Calculated properties

We ran HISS on a nitrogen-on-carbon substitution complexed with a nitrogen interstitial in 4H-silicon carbide (on the quasi-cubic site of C, net spin 0 μB at charge +2 and 1 μB at charge +1) (remark: the pair isn't bound at some charges; this method missed its lab check) and found that its transition level above valence band (+2/+1) is 0.61 eV and its transition level below conduction band (+2/+1) is 3.08 eV. We ran G₀W₀@r2SCAN + r2SCAN relaxation energies on a tungsten interstitial in zircon-type hafnium silicate (remark: a lower state may be missing; spin-orbit coupling matters here, and is left out; less sure for a partly filled d or f shell; an unsure finite-size correction; a charge may not be stable; the host's gap may be too narrow; not converged with the cell's size; not checked against measurements) and found that its transition level above valence band (+5/+4) is 2.90 eV. When substitutional gallium complexed with substitutional sulfur in silicon-I (net spin 0 μB at charge +1 and 1 μB at charge 0) is calculated with r2SCAN (remark: this method missed its lab check), the transition level above valence band (+1/0) is 0.63 eV and the transition level below conduction band (+1/0) is 0.14 eV. When a magnesium-on-hafnium substitution complexed with a sulfur-on-oxygen substitution in monoclinic hafnium oxide [P2_1/c, monoclinic] (in its lowest form at each charge) is calculated with HSE06 (remark: its two charges lie on unlike sites or axes; not checked against measurements), the transition level above valence band (0/-2) is 2.62 eV, the pressure coefficient of the transition level's height above the valence band (0/-2) is -1 meV/GPa and the pressure coefficient of the transition level's depth below the conduction band (0/-2) is 2 meV/GPa. We ran r2SCAN with HSE06 band edges on W on Zn's site in MgZnO2 [Pmc21] (an ordered alloy) (remark: spin-orbit coupling matters here, and is left out; less sure for a partly filled d or f shell; an unsure finite-size correction; the host's gap may be too narrow) and found that its transition level above valence band (+4/+3) is 1.10 eV, its transition level below conduction band (+4/+3) is 2.77 eV, its transition level above valence band (+3/+2) is 1.97 eV and its transition level below conduction band (+3/+2) is 1.90 eV. We ran r2SCAN+rVV10 on Cu interstitial inside the layer of free-standing monolayer 1T-PtSe2 (remark: the same atoms are lower as another defect; such values missed their lab check) and found that its transition level above valence band (+1/0) is 0.11 eV, its transition level below conduction band (+1/0) is 1.46 eV, its transition level relative to the vacuum level (+1/0) is -5.84 eV, its transition level above valence band (0/-1) is 1.01 eV, its transition level below conduction band (0/-1) is 0.57 eV and its transition level relative to the vacuum level (0/-1) is -4.94 eV. We ran r2SCAN+rVV10 with HSE06 band edges + a hydrogenic model with r2SCAN's band mass on a silver-on-bismuth substitution in BiSbTe3 [P2/m, monoclinic] (an ordered alloy) (remark: an unsure finite-size correction; spin-orbit coupling matters here, and is left out; less sure for a partly filled d or f shell; this method missed its lab check) and found that its transition level above valence band (0/-1) is 0.00 eV, its transition level below conduction band (0/-1) is 0.60 eV, its transition level above valence band (-1/-2) is 0.00 eV and its transition level below conduction band (-1/-2) is 0.60 eV. When a phosphorus-on-tantalum substitution in ferroelectric lithium tantalate [R3c, rhombohedral] is calculated with G₀W₀@r2SCAN + r2SCAN relaxation energies (remark: the carriers may be the host's own; a charge may not be stable; the host's gap is unsure; the carriers probably lie mostly on the host's atoms; not converged with the cell's size; not checked against measurements), the transition level above valence band (+4/+2) is 1.65 eV. We ran G₀W₀@r2SCAN + r2SCAN relaxation energies on Nb on Al's site in zinc-blende AlP [F-43m] (remark: less sure for a partly filled d or f shell; not converged with the cell's size; not checked against measurements) and found that its transition level above valence band (+2/+1) is 0.67 eV. When Co on In's site in InAl3As4 [P-43m] (an ordered alloy) is calculated with HSE06 (remark: not converged with the cell's size; less sure for a partly filled d or f shell; this method missed its lab check), the transition level above valence band (0/-1) is 0.10 eV and the transition level below conduction band (0/-1) is 2.05 eV. We ran HSE06 on a gold-on-magnesium substitution in MgZn3Se4 [P-43m, cubic] (an ordered alloy) (remark: spin-orbit coupling matters here, and is left out; less sure for a partly filled d or f shell; the host's gap may be too narrow) and found that its transition level above valence band (+1/0) is 0.37 eV, its transition level below conduction band (+1/0) is 2.27 eV, its transition level above valence band (0/-1) is 0.91 eV and its transition level below conduction band (0/-1) is 1.73 eV. We ran DD-RSH-CAM on a beryllium-on-calcium substitution in cubic calcium fluoride (remark: the host's gap may be too wide) and found that its transition level above valence band (0/-2) is 11.95 eV and its transition level below conduction band (0/-2) is 1.40 eV. We ran rev-vdW-DF2 on Nb on W's site beside F on Se's site in free-standing monolayer 2H-WSe2 (remark: such values missed their lab check) and found that its transition level above valence band (0/-1) is 1.65 eV, its transition level below conduction band (0/-1) is -0.05 eV and its transition level relative to the vacuum level (0/-1) is -3.67 eV. When substitutional magnesium complexed with a hydrogen interstitial in diamond (carbon) (net spin 2 μB at charge +1 and 1 μB at charge 0) is calculated with r2SCAN (remark: this method missed its lab check), the transition level above valence band (+1/0) is 0.78 eV and the transition level below conduction band (+1/0) is 3.58 eV. We ran HSE06 on a boron-on-aluminum substitution complexed with a zirconium-on-aluminum substitution in wurtzite aluminum nitride [P6_3mc, hexagonal] (in its lowest form at each charge) (remark: its two charges lie on unlike sites or axes; not checked against measurements) and found that its transition level above valence band (0/-1) is 5.02 eV, its pressure coefficient of the transition level's height above the valence band (0/-1) is 36 meV/GPa and its pressure coefficient of the transition level's depth below the conduction band (0/-1) is 8 meV/GPa. We ran dielectric-dependent range-separated hybrid r2SCAN on Ti-for-S substitution in a freestanding 1T-phase HfS2 monolayer (remark: such values missed their lab check) and found that its transition level above valence band (+2/+1) is 1.56 eV, its transition level below conduction band (+2/+1) is 1.49 eV, its transition level relative to the vacuum level (+2/+1) is -5.93 eV, its transition level above valence band (-1/-2) is 3.14 eV, its transition level below conduction band (-1/-2) is -0.08 eV and its transition level relative to the vacuum level (-1/-2) is -4.36 eV.